Calculated properties

An O atom (bonded to 3 Al at 1.77 to 1.86 Å; 3.1 Å from the defect's centre; 3.0 Å into the amorphous Al2O3 from the interface at the Si face (0001) of 4H-SiC) at an O vacancy (charge +2; 2.9 Å into the amorphous Al2O3 from the interface at the Si face (0001) of 4H-SiC) in a stack of Al2O3/4H-SiC(0001) stack was studied in HSE06 ΔSCF (remark: atoms' shifts narrowly missed their lab check; one small model of the interface; includes a wider rearrangement of the stack; atoms move off their sites), where its O 1s binding energy shift relative to the average inside the defect-free amorphous Al2O3 equals 0.65 eV. A Cl atom (bonded to 3 Co of the surface; one of 3 alike) of reacted PCl3 (split into P (on Co) and 3 × Cl (on Co)) on pristine cobalt (0001) substrate (adsorbed at an areal density of 1.19/nm²) was studied in r2SCAN on r2SCAN+rVV10 geometries (remark: other products may be lower), where its Cl Bader charge (ground state) equals -0.53 e, its Cl Bader charge (core-hole state, incl. hole charge) equals -0.04 e, its extra electrons in the adsorbate's Bader volumes with the core hole relative to the ground state (overestimate of charge transfer) equals 0.60 and its peak-to-peak variation of the initial-state chlorine 2p3/2 shift among like atoms equals 0.06 eV. Within GGA-PBEsol, Ta at the Σ5 (310)[001] symmetric tilt grain boundary in fcc Ir (number of solute atoms per unit GB area = 1.07 nm⁻²) (remark: the same calculation in r2SCAN missed its lab check) is found to have a ΔE_seg of the lowest-energy segregation site vs. the most stable bulk Ir site (negative = favourable) of -0.33 eV. Within r2SCAN+rVV10, the band of the antisymmetric C-H stretch of CH3 bonded to Mo and Si (2 modes per cell) at the reacting site before the step F* + SiMe3* → SiMe3F (earlier: SiMe3F dissociates at its bond to F) on bare Mo(110) (1.1 nm² cell) (remark: not checked against measurements) is found to have a surface-normal component of the infrared intensity per cell of 0.0 km/mol. A Zn atom (bonded to 4 O; to 5 O without the defect; 2.31 Å from the defect) at an O vacancy (charge 0; the missing O was bonded to 2 In and 1 Zn; nearest metals In at 2.0 Å, Zn at 2.3 Å, In at 2.6 Å, Zn at 2.6 Å and In at 3.0 Å) in a-In–Ga–Zn–O with cation ratio In:Ga:Zn = 2:1:3 was studied in r²SCAN (remark: such values missed their lab check; a learned potential made the glass; it may ionize in a larger cell), where its ⁶⁷Zn quadrupolar coupling constant C_Q equals -21.1 MHz and its quadrupole asymmetry parameter η equals 0.23. The F–F complex (F_O–F_O) in α-quartz GeO2 (+1 charge state, S = 1/2, symmetry close to C1) was studied in DD-PBE0 on HSE06 geometries (remark: this charge is never the stable one), where its sum of F atomic spin populations equals 0.10 electrons, its sum of Ge atomic spin populations equals 0.57 electrons and its sum of O atomic spin populations equals 0.33 electrons. Nb on Hf's site next to Si on Hf's site in monoclinic HfO2 [P21/c] (net spin 1 μB at charge 0 and 2 μB at charge -1, in a metastable form at charge 0) was studied in DD-r2SCAN + one-dimensional multiphonon theory with HSE06 coupling (remark: from an extrapolated curve; such values missed their lab check badly, and real capture can be far faster), where its electron-capture cross section of the 0 charge state at room temperature, direct multiphonon process equals 1.1e-17 cm². the reaction HI* → H* + I* on Ru(0001) precovered with 1.3 hfac per nm² (1.59 nm² cell, hfac: hexafluoroacetylacetonate) was studied in harmonic transition-state theory on rev-vdW-DF2 (remark: this method missed its lab check on clean surfaces' barriers; the saddle is mainly another motion than the bond's breaking), where its lg(k_fwd/s⁻¹) at 200 °C equals 12.4, its lg(k_fwd/s⁻¹) at 300 °C equals 12.5, its lg(k_fwd/s⁻¹) at 400 °C equals 12.5 and its log₁₀(k_−1/s⁻¹), reverse step, per site with θ = 1 for each reacting adsorbate, T = 300 °C equals -6.1. One impact of a neutral 50 eV Ar atom on GaN(0001), with three Cl for every four top Ga atoms (incident along the normal, aimed at a point 0.1 Å from the highest atom, which is Cl, on a line that passes 0.13 Å from Cl 2.1 Å above the top and 0.40 Å from Ga at the top, slab at 0 K) was studied in r2SCAN molecular dynamics (remark: not checked against measurements; one trajectory, not a mean), where its reflected Ar kinetic energy equals 2.20 eV, its reflected Ar energy as a percentage of its incident energy equals 4.4 %, its kinetic energy of the Cl ejected from the front equals 1.79 eV, its exit angle of the Cl ejected from the front (from the normal) equals 21 degrees, its outgoing angle of the reflected argon atom with respect to the surface normal equals 31 deg and its deflection angle of the reflected Ar from its incoming direction equals 149 deg. Si DB with N_2O backbonding near the Si4O5N2/Si(001) interface (1.9 Å into the amorphous Si4O5N2 from interface 1, total charge 0, reaction: Si• + H2S → Si-SH + H) was studied in HISS (remark: one path at one site in one model; not checked against measurements), where its forward reaction barrier equals 0.67 eV, its reverse energy barrier equals 0.10 eV and its reaction energy ΔEr (EFS − EIS) equals 0.58 eV. A Pd interstitial in Al4AsSb3 [P-43m] (chemically ordered alloy, growth conditions giving the lowest formation energy, Δμ(Pd) = -1.36 eV with respect to elemental Pd) was studied in r2SCAN+rVV10 with HSE06 band edges (remark: a lower state may be missing; the defect may not keep this charge in a larger cell; an unsure finite-size correction; not checked against measurements), where its formation energy (charge +3, Fermi level at VBM) equals 2.15 eV. The Al–B complex (Al_Mg–B_Mg) in MgO [Fm-3m] (charge +1, spin 1/2, about Cs symmetry, nucleus: Mg with 6 O at 2.04 to 2.12 Å and 1 B at 2.53 Å, 2.53 Å from the atom with the most spin) was studied in r2SCAN on HSE06 geometries (remark: the isotropic part lacks core polarization), where its isotropic part of the ²⁵Mg hyperfine tensor equals -4.12 MHz and its axial component b of the ²⁵Mg hyperfine tensor (A∥ = A_iso + 2b) equals -0.14 MHz. Within r2SCAN-D4/SMD//B3LYP-D4, the aqueous cleavage of the Si-O bond of SiF3-OSiH3 (a cluster model of SiO2) by HF2⁻ (1 further explicit water, etchant at 1 mol/L, an alternative to the lowest path found, associative path) (remark: this method missed its lab check; rough, as a constrained structure stands in for a saddle; with so few waters the barrier may be far off) is found to have an effective activation Gibbs energy at 25 °C (maximum rise above the lowest preceding minimum, reactants included) of 27.6 kJ/mol. Within rev-vdW-DF2, the cyclo[CH2CH2CH2CH2CHCH]* → cyclo[CH2CH2CH2CHCHCH]* + H* step on tetragonal MoSi2(110) (Mo/Si termination) (remark: not checked against measurements) is found to have a reaction energy at infinite separation of the adsorbed species of 0.34 eV. The reaction AsH3(g) → AsH2* + H* (dissociative adsorption; AsH2 goes to the Ge atom and H to the Sn atom) at the two atoms of one dimer (bare Ge and bare Sn) on otherwise H-terminated Ge(001)-(2×1) (A = 2.56 nm² per surface cell) was studied in RPBE//r2SCAN+rVV10 (remark: not checked against measurements), where its E_ads of the unreacted molecule (negative = bound) equals -0.21 eV and its reaction energy relative to the separated reactants equals -0.78 eV. Within r²SCAN, the Ga–S complex (Ga_As–S_As) in ZB AsGa (ground-state configuration in each charge state) is found to have a relaxation volume in charge state -1 with the Fermi level at the valence band maximum of 1.9 Å^3, a relaxation volume in charge state -1 with the Fermi level at the conduction band minimum of -15.9 Å^3, a biaxial strain coefficient of the defect formation energy ((001) plane, tensile positive), lowest value over all orientations, charge state -1, Fermi energy at the valence-band edge of -13 meV/%, a maximum dE_f/dε over defect orientations for biaxial tensile strain in the (001) plane, q = -1, EF at the VBM of -2 meV/%, a rate of change of the formation energy with uniaxial-stress tensile strain along [110], q = -1, Fermi energy at the valence band edge, lowest value over orientations of -10 meV/% and a maximum strain derivative of the defect formation energy over orientations, uniaxial tension along [110], charge state -1, Fermi level at the VBM of 1 meV/%. Within HSE06, C on Al's site next to Zn on Al's site in α-Al2O3 [R-3c] (charge +3, spin 3/2, about C3 symmetry, nucleus: Al with 6 O at 1.84 to 2.00 Å, 1.86 Å from the atom with the most spin, mean of 3 alike) (remark: a state with opposed spins is lower; the ground state is unsure; the isotropic part lacks core polarization) is found to have an aluminum-27 A-tensor principal value closest to zero of -5.73 MHz, an intermediate-magnitude principal value of the ²⁷Al hyperfine tensor of -6.81 MHz and a ²⁷Al principal hyperfine constant Aii (largest in magnitude) of -7.22 MHz. Within r2SCAN with a full core hole, an O atom (neighbours In at 2.11 Å (which has 6 O), In at 2.16 Å (6 O), In at 2.17 Å (6 O), In at 2.21 Å (6 O)) in underdense amorphous InGaZnO4 of density 5.53 g/cm³ (quenched sample no. 6, free of defects, convolved with a 1 eV broadening function, energies calibrated on the observed peak of ZnO) (remark: not checked against measurements; a learned potential made the glass) is found to have an O K-edge XANES peak height (absolute cross section, peak 1 of 2) of 1.05 Mb and a cross section at the 2nd of 2 maxima in the O K-edge NEXAFS of 0.88 Mb. an orthorhombic (Pca2_1) Hf0.5Zr0.5O2(001) ferroelectric capacitor with Ta-terminated TaN(111) electrodes at zero bias (8-cation-plane film, ordered alloy, TaN (rock salt) strained in-plane to the film, abrupt interfaces, single domain, P referenced to cubic fluorite, top interface short of 1/2 O per outermost cation, P pointing toward the top interface) was studied in PBEsol with a finer k-mesh on r2SCAN+rVV10 geometries (remark: the same calculation in HSE06 missed its lab check; an electrode reconstructed), where its electron Schottky barrier height with polarization pointing away from the interface equals 0.78 eV, its Schottky barrier for electrons ΦBn (P toward the contact) equals 0.47 eV, its p-type SBH (polarization away from the interface) equals 3.25 eV and its φBp at the interface where P points from the film into the electrode equals 3.56 eV. An O atom (bonded to 1 In and 3 Zn; 3.02 Å from the defect) at an O vacancy holding one H (charge -1; as H on metal; the missing O was bonded to 2 In and 2 Zn; nearest metals Zn at 2.0 Å, In at 2.0 Å, Zn at 2.2 Å, In at 2.4 Å and Zn at 3.1 Å) in a-In–Ga–Zn–O with cation ratio In:Ga:Zn = 5:1:6 was studied in r²SCAN (remark: such values missed their lab check; a learned potential made the glass; it may ionize in a larger cell; metals trap two of the electrons, and in HSE06 such forms are almost never as stable as charge +1), where its ¹⁷O quadrupolar coupling constant C_Q equals -1.90 MHz and its quadrupole asymmetry parameter η equals 0.51. Within r²SCAN, an O atom (bonded to 1 In and 3 Zn; 2.56 Å from the defect) at an O vacancy with one H 2.1 Å away (charge -1; as H on metal; the missing O was bonded to 1 Ga and 3 Zn; the metals nearest to the vacant site are Ga at 1.5 Å, Zn at 1.7 Å, Zn at 1.8 Å, Zn at 2.0 Å and Zn at 3.3 Å) in a-In–Ga–Zn–O with cation ratio In:Ga:Zn = 1:1:2 (remark: not checked against measurements; a learned potential made the glass; it may ionize in a larger cell; metals trap two of the electrons, and in HSE06 such forms are almost never as stable as charge +1; without the cell's charged background, about 0.2 eV higher per unit of positive charge; with the core hole its sign may differ) is found to have an O 1s XPS binding energy shift (initial-state approximation) referenced to the mean of all O sites in the defect-free film of -0.50 eV and an O 1s binding energy shift without final-state effects, relative to the same atom in the absence of the defect of -0.22 eV. Within PBE0-D3(BJ)/SMD//B3LYP-D4, the silicon nitride wet-etch step in which two HF molecules cleave the Si-N bond of the model cluster Si(NHSiH3)2(NH2)-NH2 in water (3 more waters included explicitly, 1 mol dm⁻³ etchant with its components already associated, proceeds associatively) (remark: this method missed its lab check) is found to have a free energy of the pre-reaction complex with respect to the isolated reactants at 25 °C of -15.2 kJ/mol, a free energy of TS1 (Si–F formation with H transfer) relative to the isolated reactants at 25 °C of 9.0 kJ/mol, a ΔG of the first intermediate (adduct) vs. separated reactants at 25 °C of -42.0 kJ/mol, a ΔG‡ of TS2 (2 H transfers) measured from the separated reactants at 25 °C of -42.3 kJ/mol, a ΔG of the second intermediate vs. separated reactants (adduct, 25 °C) of -71.2 kJ/mol and a ΔG(TS3, Si–N cleavage) vs. separated reactants at 25 °C of -32.9 kJ/mol. the gas-phase dissociative electron attachment e⁻ + ScH(NEtMe)2 → ScH(NEtMe)⁻ (rearranged) + NEtMe was studied in PBE0-D3(BJ)//ωB97X-D3(BJ) (remark: not checked against measurements), where its thermodynamic threshold energy at 0 K equals 3.09 eV. Within LDA, polar orthorhombic (Pca21) Hf0.5Zr0.5O2 with Zn on 3.12% of the cation sites and compensating vacancies on 1.56% of the O sites (-2% biaxially strained (001) film, disorder represented by a single Zr16Hf15ZnO63 SQS, concerted polarization flip along the tetragonal pathway) (remark: the same calculation in r2SCAN+rVV10 missed its lab check; real films switch at far lower fields) is found to have a forward-switching intrinsic Ec, from the steepest gradient of the energy–polarization path of 10.8 MV/cm and a backward intrinsic coercive field (maximum-slope estimate from the switching path) of 9.2 MV/cm.